Simulation summary

[a collision-limit estimate on PBE0-D3(BJ)] the gas-phase reaction Al(nacnac)3 → Al(nacnac)2 + nacnac, nacnac: N,N'-dimethyl-2,4-pentanediiminato (remark: not checked against measurements): log₁₀ of the upper-bound high-pressure-limit rate coefficient in s⁻¹ at 200 °C = -9.0, log₁₀ of the upper-bound high-pressure-limit rate coefficient in s⁻¹ at 300 °C = -3.4, log₁₀ of the upper-bound high-pressure-limit rate coefficient in s⁻¹ at 400 °C = 0.6
[a collision-limit estimate on PBE0-D3(BJ)] gas-phase reaction Rh(EtCp)(cod) → Rh(cod) + EtCp, cod: 1,5-cyclooctadiene (remark: not checked against measurements): log₁₀ of the upper-bound high-pressure-limit rate coefficient in s⁻¹ at 200 °C = -20.3, log₁₀ of the upper-bound high-pressure-limit rate coefficient in s⁻¹ at 300 °C = -13.0, log₁₀ of the upper-bound high-pressure-limit rate coefficient in s⁻¹ at 400 °C = -7.9
[a collision-limit estimate on ωB97M-V//PBE0-D3(BJ)] the gas-phase reaction WO3 → WO2 + O (remark: not checked against measurements; spin-contaminated): log₁₀ of the upper-bound high-pressure-limit rate coefficient in s⁻¹ at 200 °C = -45.9, log₁₀ of the upper-bound high-pressure-limit rate coefficient in s⁻¹ at 300 °C = -34.8, log₁₀ of the upper-bound high-pressure-limit rate coefficient in s⁻¹ at 400 °C = -27.1
[a collision-limit estimate on ωB97M-V//PBE0-D3(BJ)] gas-phase reaction Nb(NEt2)5 → Nb(NEt2)4 + NEt2 (remark: not checked against measurements): log₁₀ of the upper-bound high-pressure-limit rate coefficient in s⁻¹ at 200 °C = 2.1, log₁₀ of the upper-bound high-pressure-limit rate coefficient in s⁻¹ at 300 °C = 5.5, log₁₀ of the upper-bound high-pressure-limit rate coefficient in s⁻¹ at 400 °C = 7.9
[a collision-limit estimate on PBE0-D3(BJ)] the gas-phase reaction ZrCp2Me2 → ZrCpMe2 + Cp (remark: not checked against measurements): log₁₀ of the upper-bound high-pressure-limit rate coefficient in s⁻¹ at 200 °C = -23.8, log₁₀ of the upper-bound high-pressure-limit rate coefficient in s⁻¹ at 300 °C = -15.8, log₁₀ of the upper-bound high-pressure-limit rate coefficient in s⁻¹ at 400 °C = -10.3
[a collision-limit estimate on CCSD(T)//PBE0-D3(BJ)] gas-phase reaction ZrCl3(NEt2) → ZrCl3 + NEt2 (remark: not checked against measurements): log₁₀ of the upper-bound high-pressure-limit rate coefficient in s⁻¹ at 200 °C = -23.3, log₁₀ of the upper-bound high-pressure-limit rate coefficient in s⁻¹ at 300 °C = -15.9, log₁₀ of the upper-bound high-pressure-limit rate coefficient in s⁻¹ at 400 °C = -10.7
[a collision-limit estimate on CCSD(T)//PBE0-D3(BJ)] gas-phase reaction Hf(NEtMe)(OMe)3 → Hf(OMe)3 + NEtMe (remark: not checked against measurements): log₁₀ of the upper-bound high-pressure-limit rate coefficient in s⁻¹ at 200 °C = -20.9, log₁₀ of the upper-bound high-pressure-limit rate coefficient in s⁻¹ at 300 °C = -13.6, log₁₀ of the upper-bound high-pressure-limit rate coefficient in s⁻¹ at 400 °C = -8.4
[a collision-limit estimate on r2SCAN-D4//PBE0-D3(BJ)] gas-phase reaction Fe(CO)4(NH3) → Fe(CO)3(NH3) + CO (remark: not checked against measurements; a ground state's spin is unsure): log₁₀ of the upper-bound high-pressure-limit rate coefficient in s⁻¹ at 200 °C = 3.6, log₁₀ of the upper-bound high-pressure-limit rate coefficient in s⁻¹ at 300 °C = 6.3, log₁₀ of the upper-bound high-pressure-limit rate coefficient in s⁻¹ at 400 °C = 8.2
[a collision-limit estimate on PBE0-D3(BJ)] gas-phase reaction [W(NH2)5]2 → 2 W(NH2)5 (remark: not checked against measurements; a ground state's spin is unsure; at the collision or kT/h limit): log₁₀ of the upper-bound high-pressure-limit rate coefficient in s⁻¹ at 200 °C = 13.0
[a collision-limit estimate on CCSD(T)//PBE0-D3(BJ)] gas-phase reaction InF2(OH) → InF(OH) + F (remark: not checked against measurements): log₁₀ of the upper-bound high-pressure-limit rate coefficient in s⁻¹ at 200 °C = -31.1, log₁₀ of the upper-bound high-pressure-limit rate coefficient in s⁻¹ at 300 °C = -22.7, log₁₀ of the upper-bound high-pressure-limit rate coefficient in s⁻¹ at 400 °C = -16.8
[a collision-limit estimate on CCSD(T)//PBE0-D3(BJ)] the gas-phase reaction PCl2(SH) → PCl2 + SH (remark: not checked against measurements): log₁₀ of the upper-bound high-pressure-limit rate coefficient in s⁻¹ at 200 °C = -10.6, log₁₀ of the upper-bound high-pressure-limit rate coefficient in s⁻¹ at 300 °C = -5.7, log₁₀ of the upper-bound high-pressure-limit rate coefficient in s⁻¹ at 400 °C = -2.3
[a collision-limit estimate on PBE0-D3(BJ)] the gas-phase reaction V(OMe)4 → V(OMe)3 + OMe (remark: not checked against measurements): log₁₀ of the upper-bound high-pressure-limit rate coefficient in s⁻¹ at 200 °C = -16.2, log₁₀ of the upper-bound high-pressure-limit rate coefficient in s⁻¹ at 300 °C = -10.0, log₁₀ of the upper-bound high-pressure-limit rate coefficient in s⁻¹ at 400 °C = -5.6
[a collision-limit estimate on CCSD(T)//PBE0-D3(BJ)] the gas-phase reaction MoCl5(thf) → MoCl5 + THF, thf: tetrahydrofuran (remark: not checked against measurements): log₁₀ of the upper-bound high-pressure-limit rate coefficient in s⁻¹ at 200 °C = 9.3, log₁₀ of the upper-bound high-pressure-limit rate coefficient in s⁻¹ at 300 °C = 10.9, log₁₀ of the upper-bound high-pressure-limit rate coefficient in s⁻¹ at 400 °C = 12.0
[a collision-limit estimate on ωB97M(2)//PBE0-D3(BJ)] the gas-phase reaction Bi(NMe2)2 → Bi(NMe2) + NMe2 (remark: not checked against measurements; a ground state's spin is unsure): log₁₀ of the upper-bound high-pressure-limit rate coefficient in s⁻¹ at 200 °C = 3.8, log₁₀ of the upper-bound high-pressure-limit rate coefficient in s⁻¹ at 300 °C = 6.6, log₁₀ of the upper-bound high-pressure-limit rate coefficient in s⁻¹ at 400 °C = 8.5
[a collision-limit estimate on ωB97M(2)//PBE0-D3(BJ)] gas-phase reaction TaO(OiPr)3 → TaO(OiPr)2 + OiPr (remark: not checked against measurements): log₁₀ of the upper-bound high-pressure-limit rate coefficient in s⁻¹ at 200 °C = -33.4, log₁₀ of the upper-bound high-pressure-limit rate coefficient in s⁻¹ at 300 °C = -23.8, log₁₀ of the upper-bound high-pressure-limit rate coefficient in s⁻¹ at 400 °C = -17.1
[a collision-limit estimate on CCSD(T)//PBE0-D3(BJ)] gas-phase reaction Nb(tBu)Cl4 → NbCl4 + tBu (remark: not checked against measurements): log₁₀ of the upper-bound high-pressure-limit rate coefficient in s⁻¹ at 200 °C = 5.4, log₁₀ of the upper-bound high-pressure-limit rate coefficient in s⁻¹ at 300 °C = 7.9, log₁₀ of the upper-bound high-pressure-limit rate coefficient in s⁻¹ at 400 °C = 9.6
[a collision-limit estimate on r2SCAN-D4//PBE0-D3(BJ)] the gas-phase reaction AlBr3(C2H4) → AlBr3 + C2H4 (remark: not checked against measurements): log₁₀ of the upper-bound high-pressure-limit rate coefficient in s⁻¹ at 200 °C = 11.4, log₁₀ of the upper-bound high-pressure-limit rate coefficient in s⁻¹ at 300 °C = 12.4, log₁₀ of the upper-bound high-pressure-limit rate coefficient in s⁻¹ at 400 °C = 13.1
[a collision-limit estimate on PBE0-D3(BJ)] gas-phase reaction In(nBu)Cl2 → InCl2 + nBu (remark: not checked against measurements): log₁₀ of the upper-bound high-pressure-limit rate coefficient in s⁻¹ at 200 °C = -6.9, log₁₀ of the upper-bound high-pressure-limit rate coefficient in s⁻¹ at 300 °C = -2.2, log₁₀ of the upper-bound high-pressure-limit rate coefficient in s⁻¹ at 400 °C = 1.1
[a collision-limit estimate on ωB97M(2)//PBE0-D3(BJ)] gas-phase reaction S(NEt2)2 → S(NEt2) + NEt2 (remark: not checked against measurements): log₁₀ of the upper-bound high-pressure-limit rate coefficient in s⁻¹ at 200 °C = -1.7, log₁₀ of the upper-bound high-pressure-limit rate coefficient in s⁻¹ at 300 °C = 2.1, log₁₀ of the upper-bound high-pressure-limit rate coefficient in s⁻¹ at 400 °C = 4.8
[a collision-limit estimate on r2SCAN-D4//PBE0-D3(BJ)] gas-phase reaction GaMe2I → GaMeI + Me (remark: not checked against measurements): log₁₀ of the upper-bound high-pressure-limit rate coefficient in s⁻¹ at 200 °C = -12.7, log₁₀ of the upper-bound high-pressure-limit rate coefficient in s⁻¹ at 300 °C = -7.2, log₁₀ of the upper-bound high-pressure-limit rate coefficient in s⁻¹ at 400 °C = -3.4
[a collision-limit estimate on r2SCAN-D4//PBE0-D3(BJ)] gas-phase reaction MoCl4(NCMe)2 → MoCl3(NCMe)2 + Cl, NCMe: acetonitrile (remark: not checked against measurements; a ground state's spin is unsure): log₁₀ of the upper-bound high-pressure-limit rate coefficient in s⁻¹ at 200 °C = -16.1, log₁₀ of the upper-bound high-pressure-limit rate coefficient in s⁻¹ at 300 °C = -10.3, log₁₀ of the upper-bound high-pressure-limit rate coefficient in s⁻¹ at 400 °C = -6.3
[a collision-limit estimate on PBE0-D3(BJ)] gas-phase reaction SbCl2Br → SbCl2 + Br (remark: not checked against measurements): log₁₀ of the upper-bound high-pressure-limit rate coefficient in s⁻¹ at 200 °C = -13.9, log₁₀ of the upper-bound high-pressure-limit rate coefficient in s⁻¹ at 300 °C = -8.6, log₁₀ of the upper-bound high-pressure-limit rate coefficient in s⁻¹ at 400 °C = -4.9
[a collision-limit estimate on ωB97M-V//PBE0-D3(BJ)] gas-phase reaction VOCl3 → VOCl2 + Cl (remark: not checked against measurements): log₁₀ of the upper-bound high-pressure-limit rate coefficient in s⁻¹ at 200 °C = -14.9, log₁₀ of the upper-bound high-pressure-limit rate coefficient in s⁻¹ at 300 °C = -9.3, log₁₀ of the upper-bound high-pressure-limit rate coefficient in s⁻¹ at 400 °C = -5.4
[a collision-limit estimate on ωB97M-V//PBE0-D3(BJ)] gas-phase reaction NbF5 → NbF4 + F (remark: not checked against measurements): log₁₀ of the upper-bound high-pressure-limit rate coefficient in s⁻¹ at 200 °C = -38.3, log₁₀ of the upper-bound high-pressure-limit rate coefficient in s⁻¹ at 300 °C = -28.5, log₁₀ of the upper-bound high-pressure-limit rate coefficient in s⁻¹ at 400 °C = -21.6